Calculated properties

monoclinic Sc2HfZrN2O4 (space group C2, monoclinic) by DFT-PBEsol => CBM effective mass 0.57 m_e
monoclinic ordered Hf0.5Ti0.5Se2 (space group P21, monoclinic) by MS0 => CBM effective mass 0.87 m_e
rhombohedral CsRb2TlCl6 (space group R3, rhombohedral) by HISS => CBM effective mass 1.02 m_e
tetragonal B2CSe (space group I-42d, tetragonal) by mTASK => CBM effective mass 0.31 m_e
tetragonal LiCuSc2Te4 (space group I-42m, tetragonal) by DFT-r2SCAN => CBM effective mass 1.25 m_e
tetragonal KAgTe (space group P4/nmm, tetragonal) by DFT-r2SCAN => CBM effective mass 0.17 m_e
NaYSeTe (space group I212121) by DFT-PBEsol => CBM effective mass 1.66 m_e
cubic RbNaO (space group F-43m, cubic) by DFT-r2SCAN => CBM effective mass 0.36 m_e
monoclinic ordered WS1.5Te0.5 (space group Pm, monoclinic) by optB88-vdW => CBM effective mass 0.56 m_e
tetragonal Sr2HfO3F2 (space group P4/nmm, tetragonal) by DFT-r2SCAN => CBM effective mass 0.53 m_e
triclinic LiLa2TaS4O2 (space group P1, triclinic) by DFT-r2SCAN => CBM effective mass 0.95 m_e
hexagonal SrNiO3 (space group P63mc, hexagonal) by DFT-PBEsol => CBM effective mass 1.53 m_e
monoclinic Mg2Bi2S4BrCl (space group Cm, monoclinic) by r²SCAN+D4 => CBM effective mass 0.45 m_e
tetragonal LaSbO4 (space group I41/a, tetragonal) by DFT-PBEsol => CBM effective mass 0.45 m_e
hexagonal CsBaCO3F (space group P-6m2, hexagonal) by DFT-r2SCAN => CBM effective mass 0.54 m_e
rhombohedral Li2CaMgCl6 (space group R3, rhombohedral) by EV93 => CBM effective mass 1.48 m_e
trigonal KMgBiBr6 (space group P312, trigonal) by DFT (LDA) => CBM effective mass 0.73 m_e
triclinic AlIn2GaS2Se4 (space group P1, triclinic) by r²SCAN+D3(BJ)-ATM => CBM effective mass 0.21 m_e
orthorhombic MgZn3Se3Te (space group Pmm2, orthorhombic) by DFT-PBEsol => CBM effective mass 0.11 m_e
orthorhombic Al3P2As (space group Pmn21, orthorhombic) by DFT (LDA) (remark: doubtful) => CBM effective mass 0.32 m_e
rhombohedral BeMg4S3Te2 (space group R3m, rhombohedral) by DFT-PBEsol => CBM effective mass 0.23 m_e
cubic GaTaO4 (space group F-43m, cubic) by DFT-HSE06 => CBM effective mass 0.72 m_e
tetragonal CsRbNa2S2 (space group P4mm, tetragonal) by M06-SX => CBM effective mass 0.28 m_e
cubic CaBeGe (space group F-43m, cubic) by DFT (LDA) => CBM effective mass 0.39 m_e